Calculated properties

Crystal  Symmetry  System  Method  Remark  Result
trigonal Ir2TlPb2 intermetallic  P-3m1  [0001] axis strained uniaxially by +2.4%  RPBE  doubtful: it includes the strain energy of another functional's geometry  E_strained − E_unstrained -1.747 meV per atom
trigonal WMoS2Se2  P3m1  +2% strain along the [11-20] axis, no transverse cell relaxation  PET-OMat-S+D3(BJ) (machine-learned potential)  -  E_strained − E_unstrained 4.497 meV per atom; uniaxial stress σ (positive in tension) 3.781 GPa
rhombohedral CdHgSSe  R3m  (0001) biaxial strain, ε = -1.5%  vdW-DF-cx  -  E_strained − E_unstrained 3.208 meV per atom; average in-plane stress (σxx + σyy)/2 (tensile > 0) -1.252 GPa
monoclinic zirconium molybdenum oxide ZrMoO4  P2_1  +4.5% strain along the [001] axis, no transverse cell relaxation  DFT (PBEsol)  doubtful  E_strained − E_unstrained 22.32 meV per atom
Y2InN3  P-3m1  +2% uniaxial strain along [0001]  DFT-LDA  -  E_strained − E_unstrained 4.800 meV per atom; uniaxial stress σ (positive in tension) 5.928 GPa
cubic magnesium zinc oxide Mg3ZnO4  Pm-3m  [111] axis strained uniaxially by -1.2%  RPBE  -  E_strained − E_unstrained 1.380 meV per atom; uniaxial stress σ (positive in tension) -3.708 GPa
hexagonal tungsten molybdenum sulfide W3MoS8  P-6m2  biaxially strained by -4.5% in the (0001) plane, cell otherwise fixed  vdW-DF-cx  -  E_strained − E_unstrained 74.13 meV per atom; average in-plane stress (σxx + σyy)/2 (tensile > 0) -16.47 GPa
monoclinic SiGe5N8  Pm  biaxially strained by +1.6% in the (001) plane, cell otherwise fixed  r2SCAN meta-GGA  doubtful  E_strained − E_unstrained 8.844 meV per atom
SmPtSi3  I4mm  -1.5% biaxial strain in the (001) plane, other dimensions held  SevenNet-l3i5 (machine-learned potential)  -  E_strained − E_unstrained 6.005 meV per atom; average in-plane stress (σxx + σyy)/2 (tensile > 0) -3.710 GPa
monoclinic titanium tin oxide Ti3SnO8  C2/m  (001) biaxial strain, ε = +1.2%  PET-OMat-S (machine-learned potential)  -  E_strained − E_unstrained 2.778 meV per atom; average in-plane stress (σxx + σyy)/2 (tensile > 0) 3.347 GPa
Pb2SSe  -  2D sheet, uniaxial Δa/a0 = +1%, with a the shortest lattice vector  MACE-MPA-0 (machine-learned potential)  -  E_strained − E_unstrained 0.408 meV per atom; uniaxial stress as force per unit width (positive for tension) 0.276 N/m
W2MoS3Se3  -  2D sheet, uniaxially strained in-plane by +3.6%, normal to a shortest lattice vector, remaining dimensions unchanged  GFN1-xTB (tight binding)  -  E_strained − E_unstrained 11.50 meV per atom; uniaxial stress as force per unit width (positive for tension) 3.195 N/m
HfSn2GeO8  Pmmm  -1.6% biaxial strain in the (100) plane  DFT (PBEsol)  -  E_strained − E_unstrained 6.286 meV per atom; average in-plane stress (σxx + σyy)/2 (tensile > 0) -5.521 GPa
2H-germanium  -  +3% strain along the [11-20] axis, no transverse cell relaxation  RPBE  -  E_strained − E_unstrained 7.339 meV per atom; uniaxial stress σ (positive in tension) 3.183 GPa
triclinic Si2GeN4  P1  [010] axis strained uniaxially by -0.5%  DFT (PBEsol)  -  E_strained − E_unstrained 0.236 meV per atom; uniaxial stress σ (positive in tension) -1.428 GPa
orthorhombic In4PAs2Sb  Amm2  [010] axis strained uniaxially by +0.8%  r2SCAN meta-GGA  -  E_strained − E_unstrained 0.435 meV per atom; uniaxial stress σ (positive in tension) 0.589 GPa
Cu2InGaSe4  I-4  +4.5% uniaxial strain along [001], other dimensions held  vdW-DF  -  E_strained − E_unstrained 10.27 meV per atom; uniaxial stress σ (positive in tension) 2.579 GPa
trigonal Mg3Se2Te  P3m1  (0001) biaxial strain, ε = -1.5%  PET-OMat-S (machine-learned potential)  -  E_strained − E_unstrained 2.971 meV per atom; average in-plane stress (σxx + σyy)/2 (tensile > 0) -1.085 GPa
SnGe  P63mc  -1.2% uniaxial strain along [0001]  MACE-MPA-0 (machine-learned potential)  -  E_strained − E_unstrained 1.280 meV per atom; uniaxial stress σ (positive in tension) -1.209 GPa
Ga2SeS  -  2D sheet, +0.5% equibiaxial in-plane strain  DFT (PBE)  -  E_strained − E_unstrained 0.367 meV per atom; mean normal membrane stress (tension positive) 0.451 N/m
monoclinic HgPSe3  C2/m  (001) biaxial strain, ε = -1%  PBE+D3(BJ)  -  E_strained − E_unstrained 1.416 meV per atom; average in-plane stress (σxx + σyy)/2 (tensile > 0) -0.894 GPa
trigonal Mo2SSe3  P-3m1  (0001) biaxial strain, ε = +1.6%  PBE+D3(BJ)  -  E_strained − E_unstrained 6.634 meV per atom; average in-plane stress (σxx + σyy)/2 (tensile > 0) 3.544 GPa
rhombohedral Ga5P3As2  R3m  (0001) biaxial strain, ε = +2.4%  DFT (PBE)  -  E_strained − E_unstrained 12.34 meV per atom; average in-plane stress (σxx + σyy)/2 (tensile > 0) 3.583 GPa
rhombohedral SrSnO3 (strontium tin oxide)  R-3  [0001] axis strained uniaxially by -2%  rigid-ion Morse (force field)  -  E_strained − E_unstrained 2.276 meV per atom; uniaxial stress σ (positive in tension) -2.441 GPa
orthorhombic ferrous disulfide  -  (001) biaxial strain, ε = +2%  DFT-LDA  -  E_strained − E_unstrained 11.85 meV per atom; average in-plane stress (σxx + σyy)/2 (tensile > 0) 7.313 GPa
trigonal copper cadmium tin oxide Cu2CdSnO4  P312  biaxially strained by +3% in the (10-10) plane, cell otherwise fixed  DFT (PBEsol)  doubtful  E_strained − E_unstrained 23.81 meV per atom
monoclinic titanium molybdenum hydride TiMoH  Cm  (100) biaxial strain, ε = -2.4%  MACE-MPA-0 (machine-learned potential)  -  E_strained − E_unstrained 13.13 meV per atom; average in-plane stress (σxx + σyy)/2 (tensile > 0) -7.449 GPa
tin platinum selenide SnPtSe4  -  2D sheet, uniaxially strained in-plane by +2.4%, normal to a shortest lattice vector  DFT-LDA  -  E_strained − E_unstrained 4.551 meV per atom; uniaxial stress as force per unit width (positive for tension) 1.617 N/m
BAs  P63/mmc  +3% uniaxial strain along [11-20]  GFN1-xTB (tight binding)  -  E_strained − E_unstrained 15.24 meV per atom; uniaxial stress σ (positive in tension) 9.275 GPa
monoclinic Se3Cl2  P2_1/c  [100] axis strained uniaxially by -1.2%  PET-MAD-S 1.6+D3(BJ) (machine-learned potential)  -  E_strained − E_unstrained 0.285 meV per atom; uniaxial stress σ (positive in tension) -0.294 GPa
Ag2PbO2  C2/c  +3% biaxial strain in the (001) plane, other dimensions held  CHGNet 0.3.0 (machine-learned potential)  -  E_strained − E_unstrained 6.944 meV per atom; average in-plane stress (σxx + σyy)/2 (tensile > 0) 1.826 GPa
Hf2SiN4  I-42d  +2.4% biaxial strain in the (001) plane  DFT (PBE)  doubtful  E_strained − E_unstrained 15.56 meV per atom